Computed values

Q: What does hybrid DFT (HSE06) give for polar orthorhombic (Pca21) ZrO2 with Na on 6.25% of the cation sites and compensating vacancies on 4.69% of the O sites (stress-free, one quasi-random Zr30Na2O61 cell) (remark: not checked against measurements)?
A: The Hill bulk modulus is 187 GPa and the Hill shear modulus is 88 GPa.

Task: estimate the r²SCAN+rVV10 result for the reaction Si-C + CH3OH → Si-OCH3 + H-C of one molecule with one Si-C bond in non-crystalline silicon oxycarbide containing 9 atom % C but no H (simulation cell Si<sub>42</sub>C<sub>10</sub>O<sub>64</sub>) (one representative site: d(Si–C) = 1.92 Å, attacked Si neighbors 2 O + 2 C, leaving C neighbors 4 Si, ∠Si–C–Si = 100°, 110°, 113° from this bond) (remark: this method missed its lab check on reaction energies; the glass is a bond-switching model).
Answer: free energy of reaction (each gas at 1 bar, 25 °C) 2.46 eV, free energy of reaction (each gas at 1 bar, 400 °C) 3.23 eV and free energy of reaction (each gas at 1 bar, 900 °C) 4.21 eV

Q: What does TASK give for a V_O+NH defect near the interface of orthorhombic-phase HfO<sub>2</sub>(100) on amorphous SiO<sub>2</sub> (0.7 Å deep in the o-phase HfO<sub>2</sub>, relative to interface 1) (remark: one site in one model; a metastable level in HSE06; the passivant doesn't stay bonded at the defect; includes a wider rearrangement of the stack; its depth differs with its charge; the same calculation in HSE06 missed its lab check)?
A: The transition level above valence band of orthorhombic HfO2 (+6/+5) is 1.09 eV and the transition level above valence band of orthorhombic HfO2 (+5/+4) is 1.06 eV.

Task: estimate the PBEsol on HSE06 geometries result for Y on La's site next to interstitial O in hexagonal La2O3 (P-3m1) (charge -1, spin 1/2, about Cs symmetry, nucleus: La with 7 O at 2.28 to 2.77 Å, 4.65 Å from the atom with the most spin) (remark: this charge is never the stable one; the isotropic part lacks core polarization).
Answer: isotropic ¹³⁹La hyperfine coupling a 20.1 MHz and axial ¹³⁹La hyperfine coupling b (A∥ = a + 2b) 2.40 MHz

Task: estimate the HSE06 + transition-state theory with r²SCAN prefactors result for interstitial H in amorphous Sn-Zn oxide (Sn:Zn = 1:2) (154-atom sample no. 1) (remark: a learned potential made the glass; the activation energy is too high, to judge by measurements on In-Ga-Zn oxides).
Answer: log10 of the defect's diffusivity in cm²/s (charge +1, at 100 °C) -18.3, log10 of the defect's diffusivity in cm²/s (charge +1, at 200 °C) -15.1, log10 of the defect's diffusivity in cm²/s (charge +1, at 300 °C) -13.1 and log10 of the defect's diffusivity in cm²/s (charge +1, at 400 °C) -11.6

Task: estimate the DFT (PBEsol) result for Sc/P co-doped orthorhombic Pbcn HfO<sub>2</sub> with 3.12% Sc and 3.12% P on the cation sites (σ = 0, single SQS configuration, Hf<sub>30</sub>ScPO<sub>64</sub>) (remark: not checked against measurements).
Answer: shortest edge of the pseudocubic cell 4.902 Å, middle edge of the pseudocubic cell 5.157 Å and longest edge of the pseudocubic cell 5.708 Å

Q: What does HSE06 ΔSCF on r²SCAN+rVV10 geometries give for an F atom (bonded to Cl; accepting an H bond from N; one of 3 alike) of intact adsorbed ClF3 on dimerized Si(100) (2×1) fully covered by NH<sub>2</sub>/H pairs, one per dimer, with the NH<sub>2</sub> groups in line along one side of the row (surface concentration Γ = 0.85 nm⁻²) (remark: not checked against measurements; at best metastable, as a reacted form is lower; less sure, as electrons probably drifted into a level that the hole pulls down)?
A: The core-level F 1s binding-energy shift (relative to F bonded to Cl in gaseous ClF3, a mean over 3 such atoms) is -5.00 eV.

Task: estimate the G0W0@ωB97X-D3(BJ)//ωB97X-D3(BJ) result for gaseous SiMeF2 (name: difluoro(methyl)silicon) (remark: not checked against measurements).
Answer: binding energy of occupied level 7 (counted from the highest, with levels of like energy grouped) 15.8 eV, binding energy of occupied level 8 (counted from the highest, with levels of like energy grouped) 16.5 eV, binding energy of occupied level 9 (counted from the highest, with levels of like energy grouped) 16.7 eV, binding energy of occupied level 10 (counted from the highest, with levels of like energy grouped) 17.5 eV, binding energy of occupied level 11 (counted from the highest, with levels of like energy grouped) 19.2 eV and binding energy of occupied level 12 (counted from the highest, with levels of like energy grouped) 23.5 eV

Q: What does rev-vdW-DF2 give for Co atom adsorbed on the surface of a freestanding 1T-SnS<sub>2</sub> monolayer (remark: the adatom has sunk in, nearly as a split interstitial; not checked against measurements)?
A: The formation energy when neutral (from hcp Co) is 0.63 eV.

Q: What does harmonic transition-state theory on RPBE//rev-vdW-DF2 give for the reaction chd* → cyclo[CH2CHCHCHCHCH]* + H* on Rh(111) precovered with 3.0 PF3 per nm² (1.01 nm² cell, chd: 1,3-cyclohexadiene) (remark: the saddle is mainly another motion than the bond's breaking; may be too fast, as any rise to the separated fragments isn't counted)?
A: The log10 of the forward rate constant in s⁻¹ (200 °C) is 8.9, the log10 of the forward rate constant in s⁻¹ (300 °C) is 9.7 and the log10 of the forward rate constant in s⁻¹ (400 °C) is 10.3.

Task: estimate the rev-vdW-DF2 result for the reaction Ru(chd)(CO)3* → Ru(chd)(CO)2* + CO* on Al-terminated RuAl(100) precovered with 1.2 chd per nm² (1.61 nm² cell, chd: 1,3-cyclohexadiene) (remark: this method missed its lab check on clean surfaces' barriers; the saddle has no imaginary mode on a rigid slab; DFT didn't follow the whole path; it binds differently on the clean surface).
Answer: energy of the transition state less that on the clean surface, both relative to the gas 0.49 eV

Task: estimate the DFT (r2SCAN) result for an N dangling bond bonded to three Ga in the HfO<sub>2</sub>/GaN(0001) interfacial region (1.1 Å into the GaN from interface 2, the N face, (000-1), of GaN against HfO2, total charge 0, reaction: N• + H2 → N-H + H) (remark: one path at one site in one model; not checked against measurements).
Answer: reaction energy from separated reactants to separated products 0.13 eV

Q: What does hybrid DFT (HSE06) give for Sc on Si's site next to Si on C's site in 4H-SiC (P63mc) (in its lowest form at each charge) (remark: its two charges lie on unlike sites or axes; not checked against measurements)?
A: The transition level above the valence band top at -2% biaxial strain in the (001) plane (+3/+1) is 1.124 eV and the transition level above the valence band top at -1% strain under uniaxial stress along [100] in the most favourable orientation (+3/+1) is 0.932 eV.

Task: estimate the r²SCAN on HSE06 geometries result for aluminum on the tin site complexed with fluorine on the oxygen site in rutile SnO<sub>2</sub> (charge +1, spin 1/2, about Cs symmetry, nucleus: Sn with 6 O at 2.05 to 2.11 Å, 4.62 Å from the atom with the most spin, mean of 2 alike).
Answer: net spin on the atom (in its Voronoi cell) 0.000 electrons

Task: estimate the LAK ΔSCF on r²SCAN geometries result for a Ga atom (with a share of the trapped electrons; neighbours O at 1.87, 1.89 and 1.91 Å; nearest metal Ga at 2.53 Å; 2.46 Å from the defect) at interstitial H (charge -1; as a hydroxyl; nearest metals Ga at 2.5 Å, Ga at 2.6 Å, In at 2.6 Å, Ga at 2.8 Å and In at 2.8 Å) in a-In-Ga-O (cation ratio In:Ga = 1:2) (remark: not checked against measurements; a learned potential made the glass; metals trap two of the electrons, and in HSE06 such forms are almost never as stable as charge +1; includes a lasting rearrangement of the glass; without the cell's charged background, about 0.2 eV higher per unit of positive charge).
Answer: core-level Ga 2p binding-energy shift (relative to its element's mean in the defect-free film) -0.55 eV

Q: What does HSE06-D3(BJ)//r²SCAN+rVV10 with a ωB97M-V cluster correction give for the etch step (*Ge)GeBr3 + HCl(g) → *GeH + GeBr3Cl(g) (HCl breaking the last Ge-Ge back bond) on H-covered Ge(111) with one adatom bound to each topmost Ge (computational cell spanning 1.25 nm² in the surface plane) (remark: not checked against measurements)?
A: The adsorption energy before reaction (negative if bound) is -0.25 eV, the reaction energy (from the separated reactants to the separated products) is 0.61 eV, the reaction energy (from the separated reactants to the adsorbed products, before desorption) is 0.13 eV and the desorption energy of the gaseous product is 0.47 eV.